Calculated properties

compound	symmetry	case	theory	remark	out-of-plane strain ε⊥ for the (001) orientation [%]
tetragonal LaB12Pb	P4/mmm	biaxially strained by -2% in the (001) plane	PBEsol	-	0.321
tetragonal PbZrO3	P4mm	biaxially strained by -2% in the (001) plane	PBEsol	-	2.717
tetragonal Fe2Pt3Pd3	P4mm	biaxially strained by -1.5% in the (001) plane	PBE	-	1.877
tetragonal SbTe4	P4/mcc	biaxially strained by +2.4% in the (001) plane	PBEsol	-	-2.341
KLaZr2O6	I-42m	-3.6% biaxial strain in the (001) plane	r2SCAN	-	2.810
HfZrGeSiO8	I-4	+0.8% biaxial strain in the (001) plane	PBE	-	-0.713
tetragonal SnCd3Se2Te2	P4mm	biaxially strained by +1% in the (001) plane	rev-vdW-DF2	-	-0.545
tetragonal HfGeSi2O8	I-4m2	biaxially strained by -1.6% in the (001) plane	PBE	-	1.272
tetragonal Sr2TiSnO6	I4/m	biaxially strained by +2.4% in the (001) plane	PBE	-	-1.554
tetragonal GaBP2	P-4m2	biaxially strained by -2% in the (001) plane	PBEsol	-	1.290
In5PAs4	I-4m2	+3% biaxial strain in the (001) plane	PBE	-	-3.259
BaCaNb2O6	P4/mmm	-1.5% biaxial strain in the (001) plane	PBEsol	-	0.977
PX-phase PbTiO3	-	biaxially strained by +1.5% in the (001) plane	PBE	-	-0.752
tetragonal GeSi2	I-4m2	biaxially strained by -1% in the (001) plane	PBEsol	-	0.788
tetragonal NaLaZr2O6	I-42m	biaxially strained by +2% in the (001) plane	PBE	-	-1.120
tetragonal BaCu3Ga4	P4/mmm	biaxially strained by +1.5% in the (001) plane	PBE	-	-1.329
tetragonal Ba2TaIrO6	P4/mmm	biaxially strained by +3% in the (001) plane	r2SCAN	-	-1.194
tetragonal Ca2H2ClBr	P4mm	biaxially strained by -1% in the (001) plane	PBE+D3(BJ)	-	1.898
tetragonal Li2SrGeS4	I-42m	biaxially strained by -0.8% in the (001) plane	LDA	-	0.852
tetragonal GeSi3	P-4m2	biaxially strained by -1.5% in the (001) plane	PBEsol	-	1.186
beta-HGaO2	Pmn21	biaxially strained by -1% in the (001) plane	r2SCAN	-	0.639
tetragonal BaYAgCuO5	P4mm	biaxially strained by +0.5% in the (001) plane	PBE	-	-0.595
MgLuIn3Tl3	P-4m2	+1% biaxial strain in the (001) plane	PBEsol	-	-1.690
TaNbRu2	P4/mmm	-1.6% biaxial strain in the (001) plane	PBEsol	-	2.107
alpha-WB	I41/amd	+1.6% biaxial strain in the (001) plane	r2SCAN	-	-1.171
NiCuAl2	P4/mmm	+3.6% biaxial strain in the (001) plane	PBEsol	doubtful	-4.586
HfZrGe2O8	I-4	-3% biaxial strain in the (001) plane	r2SCAN	-	2.813
tetragonal Cu4SbAs	P4mm	biaxially strained by +0.75% in the (001) plane	PBE	doubtful	-0.639
tetragonal Hf2Rh3Zn3	P4mm	biaxially strained by +0.5% in the (001) plane	PBE	-	-0.681
tetragonal NbAg	P4/mmm	biaxially strained by -1.5% in the (001) plane	PBEsol	-	1.663
tetragonal HfO2	P42/nmc	biaxially strained by -2% in the (001) plane	PBEsol	-	0.957
GaAl3P2Sb2	P-4m2	+2% biaxial strain in the (001) plane	PBE	-	-2.033